First-principles data

CAN-SiO2 (285 K, 1.5 bar) by PBE-D3(BJ) -> lattice energy relative to the quartz form 10.4 kJ/mol per T
ATS-GeO2 (265 K, 8 bar) by PBE-D3(BJ) -> lattice energy relative to the quartz form 13.8 kJ/mol per T
CAN-AlPO4 (402 K, 8 bar) by PBE-D3(BJ) -> lattice energy relative to the quartz form 10.4 kJ/mol per T